Simulation summary

| Crystal | Symmetry | Functional | Theoretical Kane energy at the minimum direct band gap [eV] |
|---|---|---|---|
| Zn₂Sn₂SbP₃ | C2 | r²SCAN | 3.26 |
| CuNpSe₂ | P2₁/c | r²SCAN | 0.07 |
| strontium orthogermanate | P2₁/c | r²SCAN | 0.85 |
| tellurium(VI) oxide | R3̄c | r²SCAN | 0.00 |
| Cu₂BeSiTe₄ | I4̄2m | r²SCAN | 1.39 |
| Sn₂OF₅ | C2/m | r²SCAN | 2.22 |
| CuGaCl₄ | P4̄2c | r²SCAN | 0.79 |
| Rb₂LiNbSe₄ | Fddd | r²SCAN+rVV10 | 0.11 |